Computed values

Compound	System	Theory	⁴³Ca nuclear quadrupole coupling constant [MHz]	Site spin magnetisation (Voronoi-cell integration) [electrons]
aluminum nitride (AlN)	Ca<sub>Al</sub>–Ga<sub>Al</sub> pair, charge 0, spin 1/2, about C1 symmetry, nucleus: Ca with 5 N at 2.18 to 2.92 Å, part of the defect, 2.22 Å from the atom with the most spin	r²SCAN on HSE06 geometries	-3.73	0.046